First-principles data

freestanding (100)-oriented tetragonal ZrO₂ (P42/nmc) thin film with a thickness of 5 cation layers, bare slab, Miller indices for a 3.6 × 3.6 × 5.2 Å cell / one-shot HSE06 on r2SCAN+rVV10 orbitals and geometries (remark: this method missed its lab check; the k-mesh can miss a band edge) / IP (bulk VBM, average of both sides) 6.78 eV
freestanding Hf₀.₅Zr₀.₅O₂ membrane with (001) faces and 6 cation layers, derived from the polar oIII polymorph (Pca2_1), polar axis: c, ordering: alternate Hf/Zr planes, supercell: 1×2, O²⁻ transferred from negative to positive face: 1 per 53 Å² / r2SCAN+rVV10 (remark: the same calculation in HSE06 missed its lab check; it may have no barrier to the lower form; only metastable; the k-mesh can miss a band edge) / ionisation energy I from bulk E_v at the surface with positive bound charge 7.51 eV / bulk-based ionization potential (IP) of the negative polar face 8.15 eV
freestanding (010)-oriented monoclinic HfO₂ (P21/c) thin film with a thickness of 6 cation layers, 26 Å² surface cell, 1 × (one O swapped for 2 F) on each of the top and bottom faces / r2SCAN+rVV10 (remark: the same calculation in HSE06 missed its lab check; the k-mesh can miss a band edge) / IP (bulk VBM, average of both sides) 8.32 eV